Simulation summary

With r²SCAN+U, we obtain for Ba2Sr2Fe4O11 [Cmmm] (temperature: 300 K) a frequency below which heat is carried (50%) of 60 cm-1 and a frequency below which heat is carried (90%) of 294 cm-1.

With r²SCAN+rVV10, we obtain for defect chalcopyrite CdAl2Se4 [I-4] (at 300 K) a frequency below which heat is carried (50%) of 32 cm-1 and a frequency below which heat is carried (90%) of 70 cm-1.

Calculations on MnRhTiS4 [Cm] (temperature: 300 K) with r2SCAN yield a frequency below which heat is carried (50%) of 60 cm-1 and a frequency below which heat is carried (90%) of 133 cm-1.

Calculations on NiV3O8 [P1] (temperature: 600 K) with r²SCAN+U yield a frequency below which heat is carried (50%) of 68 cm-1 and a frequency below which heat is carried (90%) of 257 cm-1.